DFT results

Ti5NbHf2Si8 (Pmm2), point defect Na_Hf (site 1 of 2), 1-in-4 replacement by PBEsol => density of states within about 0.4 eV of the Fermi energy 0.586 states/eV per atom
TaAsCl (P-6m2), Te substituting for Cl, 1 in 8 by LDA => density of states within about 0.4 eV of the Fermi energy 0.468 states/eV per atom